Calculated properties

- Ru(0001) (clean surface), surface Ru atom (bonded to 9 Ru, and to Si and Cl of the adsorbate; 0.2 Å above the adsorbate-free surface's top heavy atom; one of 3 alike) beside reacted Si2Cl6 (split into ClSi (on Ru), 3 × Cl (on Ru) and Cl2Si (on Ru)), θ = 0.99 nm⁻²: RPBE ΔSCF on r²SCAN+rVV10 geometries (remark: its lab check passed, but had no case like this; other products may be lower) Ru 3d5/2 core-electron binding energy (CEBE) from E$_F$ on a scale anchored to one measured line 279.73 eV, ΔBE(Ru 3d5/2) vs. the substrate peak -0.26 eV